We ran PBE0 on Hf on Al's site next to a vacancy of Al in theta-Al2O3 (C2/m) and found that its (+/0) level relative to the valence band maximum is 1.30 eV, its (0/−) level relative to the valence band maximum is 1.73 eV and its (−/2−) level relative to the valence band maximum is 2.34 eV.